Computed values

## Pd2In in Pnma
r2SCAN meta-GGA results
remark: not checked against measurements
a-axis Drude plasma energy squared: 13.5 eV²
square of the intraband plasma energy along the b axis: 28.7 eV²
squared Drude plasma frequency (ħω_p)² along c: 41.4 eV²